reaction Ru(C2H5)Cp(CO)2* → Ru(C2H5)(CO)2* + (Cp)* on Ru(10-15) precovered with 4.1 C2H5 per nm², 1.69 nm² cell; harmonic transition-state theory on RPBE//rev-vdW-DF2 (remark: the barrier may be far too high, as the path may not begin at the reactant's lowest pose; the saddle has no imaginary mode on a rigid slab; any barrier to entering the layer is left out; DFT didn't follow the whole path; may be too fast, as any rise to the separated fragments isn't counted); log10 γ (reaction probability per gas-phase collision with the surface, no blocking by the layer, 300 °C): -27.9
CH3CH(C)NCHCNC(CH)CH2* fragmentation step giving CH3CH(C)NCHCNCCH2* + CH* on an Ni(111) slab; harmonic transition-state theory on rev-vdW-DF2 (remark: this method missed its lab check on barriers); log10 of the forward rate constant in s⁻¹ at 200 °C: 8.5; log10 of the forward rate constant in s⁻¹ at 300 °C: 9.3; log10 of the forward rate constant in s⁻¹ at 400 °C: 9.8; log₁₀(k_−1/s⁻¹), reverse step, per site with θ = 1 for each reacting adsorbate, T = 300 °C: 10.5
gaseous Ir(CO)(PF3), name: carbonyl(trifluorophosphine)iridium; G0W0@ωB97X-D3(BJ)//ωB97X-D3(BJ) (remark: not checked against measurements); binding energy of occupied level 19, counted from the highest, with levels of like energy grouped: 40.0 eV
a single Au adatom at an A step (with a square microfacet) of Ir(111); RPBE (remark: the same calculation in r2SCAN+rVV10 missed its lab check on metal adatoms); adatom adsorption energy at the lower step edge, referenced to the isolated atom (negative if bound): -3.039 eV
amorphous In-Ga oxide (In:Ga = 3:1), In atom (with a share of the trapped electrons; neighbours O at 2.04, 2.10, 2.12, 2.24 and 2.37 Å; nearest metal Ga at 3.12 Å; 2.25 Å from the defect) at an O vacancy (charge 0; the missing O was bonded to 2 In and 2 Ga; nearest metals Ga at 1.7 Å, In at 2.3 Å, Ga at 2.4 Å, In at 2.5 Å and Ga at 3.5 Å); LAK ΔSCF on r²SCAN geometries (remark: not checked against measurements; a learned potential made the glass; the structure isn't a minimum in HSE06; it may ionize in a larger cell); core-electron binding energy shift ΔCEBE of In 3d from the In mean in the defect-free film: -0.21 eV
elementary step Rh(acac)* → Rh(CH3C(O)CHC(CH2)O)* + H* on the Rh(100) surface, acac: acetylacetonate; harmonic transition-state theory on r²SCAN+rVV10//rev-vdW-DF2 (remark: the same calculation in rev-vdW-DF2 missed its lab check on barriers); log10 of the forward rate constant in s⁻¹ at 200 °C: 11.1; log10 of the forward rate constant in s⁻¹ at 300 °C: 11.5; log10 of the forward rate constant in s⁻¹ at 400 °C: 11.7; log₁₀(k_−1/s⁻¹), reverse step, per site with θ = 1 for each reacting adsorbate, T = 300 °C: 6.6
second intermediate in the aqueous cleavage of the Si-N bond of Si(OSiH3)2(NH2)-NHSiH3 (a cluster model of silicon oxynitride) by water (helped by NH3), 3 further explicit waters, etchant at 1 mol/L, associative path; at this point: adduct; ωB97M-V/SMD//B3LYP-D4; Si(central)–N(leaving) Wiberg index: 0.77; IAO charge on the central Si atom: 1.79 e; IAO partial charge of the leaving nitrogen atom: -1.17 e
germanium (100) surface, initially bare with p(2×2) buckled dimers, with 7.8 × 10¹⁴ Cl atoms/cm² adsorbed, reaction 1/2 Cl2(g) → Cl(surface), 1.28 nm² cell; HSE06//r²SCAN+rVV10 (remark: r2SCAN+rVV10 missed its lab check on metals; a rebuilt layer, which a real surface needn't reach); coverage-averaged reaction energy, 0 → this coverage: -1.77 eV; mean ΔE_rxn from 6.2 nm⁻² up to this coverage: -0.63 eV
diamond (carbon), substitutional vanadium dopant, net spin 0 μB at charge +1 and 1 μB at charge 0; DFT-HSE06; charge-state transition level (+/0) referenced to the VBM: 1.32 eV; charge-state transition level (+/0) under the CBM: 3.97 eV
α-cristobalite SiO2(101) with a single-silanol surface concentration of 4.9 × 10¹⁴ cm⁻², reaction O-AlCl2* + H2 → O-AlHCl* + HCl (co-reactant's ligand exchange; following O-H* + AlCl3 → O-AlCl2* + HCl; the grafted Al is bonded to one O and one OH of the surface), 1.63 nm² cell; transition-state theory on r²SCAN+rVV10 (remark: this method missed its lab check on barriers); base-10 logarithm of the forward reaction rate (s⁻¹ per vacant site) for the gaseous reactant at 1 Torr and 100 °C: -20.6; base-10 logarithm of the forward reaction rate (s⁻¹ per vacant site) for the gaseous reactant at 1 Torr and 200 °C: -15.5; base-10 logarithm of the forward reaction rate (s⁻¹ per vacant site) for the gaseous reactant at 1 Torr and 300 °C: -12.2; base-10 logarithm of the forward reaction rate (s⁻¹ per vacant site) for the gaseous reactant at 1 Torr and 400 °C: -9.9
2H-MoTe2 (space group P63/mmc) with Ta replacing 4.17% of the Mo atoms (5.4×10²⁰ cm⁻³), bulk layered crystal, periodic array of neutral dopants, at the undoped r2SCAN+rVV10 lattice, no spin-orbit coupling; HSE06 on r²SCAN+rVV10 geometries (remark: not checked against measurements); doping-induced valence band edge shift (aligned at the host cores): 0.064 eV; remaining spectral weight at the top of the valence band: 97 %; Ta share of the VB edge: 2.4 %; change in CBM energy due to doping, with the host atom cores as reference: 0.026 eV; Bloch spectral weight of the CB edge: 97 %; Ta contribution to the conduction band minimum: 0.7 %
CH2CHCHC* dissociation to CHCHCHC* and H* on Mo/Si-terminated t-MoSi2(110); r²SCAN+rVV10//rev-vdW-DF2 (remark: not checked against measurements); surface reaction energy ΔE, each adsorbate in its own cell: 0.14 eV
Ga-Zn-O in the amorphous phase (Ga:Zn at. ratio 2:1), Zn atom (neighbours O at 1.85, 1.90 and 1.95 Å; nearest metal Ga at 2.85 Å; 2.48 Å from the defect) at an O vacancy (charge +2; the missing O was bonded to 2 Ga and 1 Zn; nearest metals Ga at 1.9 Å, Ga at 2.1 Å, Zn at 2.5 Å, Ga at 3.4 Å and Ga at 3.5 Å); DFT-r2SCAN (remark: not checked against measurements; a learned potential made the glass; without the cell's charged background, about 0.2 eV higher per unit of positive charge; with the core hole its sign may differ); initial-state contribution to the Zn 1s binding energy shift from the average over Zn atoms in the defect-free film: 0.83 eV; initial-state zinc 1s core-electron binding energy minus that of the same atom without the defect: 0.89 eV
RuAl(110) at a terrace F density of 1.0 per nm², etch step *RuF3 + *F → RuF4(g) (the Ru is an adatom, and takes F from the terrace), 1.00 nm² cell; RPBE//r²SCAN+rVV10 (remark: not checked against measurements; a higher saddle may lie on the way; its electronic state is in doubt; r2SCAN+rVV10's magnetism here may be an artefact; the open-shell product is less sure); largest cumulative energy rise from any state to a later one on the reaction and desorption pathway: 4.12 eV
the aqueous cleavage of the Sc-O bond of ScCl2(H2O)-OSc(OH)2(H2O) (a cluster model of Sc2O3) by HF with H3O⁺, 3 further explicit waters, etchant at 1 mol/L, its parts already together, a path on which the metal first binds the new group; ωB97M-V/SMD//B3LYP-D4 (remark: this method missed its lab check; the change with temperature is unreliable; the metal has fewer neighbors than in many solids, so may react far more easily than its film; the metal may hold too few waters; ωB97M-V's barriers on metals are below measured ones; forms with a further bridge, which can be much lower, were left out); activation free energy at 80 °C (largest rise from the reactants or any earlier minimum): 44.3 kJ mol⁻¹; log10(k_Eyring/s⁻¹) per bond at 80 °C with 1 mol/L pre-associated etchant: 6.3
In-Zn-O in the amorphous phase (In:Zn at. ratio 1:3), 11 O atoms (those within 4 Å of the defect) at interstitial H (charge -1; as H on metal; nearest metals Zn at 1.6 Å, Zn at 1.9 Å, In at 2.2 Å, Zn at 3.0 Å and Zn at 3.1 Å); DFT-r2SCAN (remark: not checked against measurements; a learned potential made the glass; usually not the lowest form at this charge; without the cell's charged background, about 0.2 eV higher per unit of positive charge); average initial-state O 1s core-level binding energy shift relative to the same atoms in the defect-free structure: -0.12 eV
gas-phase reaction MoO2(acac)2 + cyclo[NHSiH2NHSiH2] → MoO2(NHSiH2NHSiH2OC(CH3)(CHC(O)(CH3)))(acac), second reactant: a molecular model of a silazane ring of two Si; surface modeled: silicon nitride; acac: acetylacetonate; ωB97X-D3(BJ) (remark: a structure keeps a stray imaginary mode); ΔS_rxn at 298 K and 1 bar: -186.6 J/(mol K); zero-point vibrational energy contribution to the heat of reaction: 8.4 kJ mol⁻¹
monoclinic zirconia, Si–Si defect pair (Si_Zr–Si_Zr), charge -1, spin 1/2, about C1 symmetry, nucleus: Zr with 7 O at 2.02 to 2.29 Å, 3.26 Å from the atom with the most spin; PBEsol on HSE06 geometries (remark: this charge is never the stable one); N↑ − N↓ in the atom's Voronoi cell: 0.107 electrons
InAs (F-43m) with F on 3.12% of the As sites (5.6×10²⁰ cm⁻³), periodic array of neutral dopants, at the undoped r2SCAN+rVV10 lattice, site symmetry mm2, no spin-orbit coupling; LAK on r²SCAN geometries (remark: not checked against measurements); dopant-induced energy shift of the lowest-lying state split from the valence-band edge: -0.098 eV; share of the valence-band-edge spectral weight in the lowest split level: 57 %; energy shift upon doping of the second-lowest component of the split valence band maximum: -0.009 eV; spectral weight in the next-to-lowest level arising from valence band edge splitting: 30 %
otherwise clean InN(10-10), reaction CH3* + H* → CH2* + H2(g) (elimination from an adsorbed fragment; the group's H leaves with the other site's H, and its C atom bonds to that site) at two bonded surface atoms (In-CH3 and N-H), 1.61 nm² cell; RPBE//r²SCAN+rVV10 (remark: not checked against measurements; other bonds change too); ΔE‡: 3.17 eV; backward barrier from an intermediate: 1.80 eV
TiN/o-HfO2/TiN stack in short circuit ((001)-oriented Pca2_1 film, Ti-terminated (111) electrodes), 8 cation planes thick, rock-salt TiN strained to fit the film, abrupt single-domain model, polarization counted from cubic fluorite, with 1/2 O removed and 1/2 N added for each outermost cation at its top interface; LDA on r²SCAN+rVV10 geometries (remark: not checked against measurements); energy of the up-polarized state relative to the down-polarized state: -0.19 J m⁻²
TiB2 (titanium diboride) (P6/mmm), Cd atom occupying a B lattice site, rich limits set by the pure elements or spontaneous vacancies, ignoring other compounds; PBEsol on r²SCAN geometries (remark: not checked against measurements; may not be converged with the cell's size); solution energy of Cd under Ti-rich conditions, relative to bulk Cd: 6.48 eV; solution energy of Cd under B-rich conditions, relative to bulk Cd: 8.18 eV
oxygen vacancy in amorphous Sn–Zn–O (Sn:Zn = 2:1), Fermi level at the conduction band minimum, against ½O2; DFT-HSE06 (remark: a learned potential made the glass; not checked against measurements); standard deviation of the formation energy over sites, charge state +2: 0.69 eV
reaction Co(tmeda)Cl2* → Co(CH3N(CH2)CH2CH2N(CH3)CH3)Cl2* + H* on Co/Si-terminated CoSi(100) precovered with 14.1 Si per nm², 1.56 nm² cell, tmeda: tetramethylethylenediamine; RPBE//rev-vdW-DF2 (remark: the surface itself rearranges); apparent activation barrier, referenced to the gas-phase reactant: 1.25 eV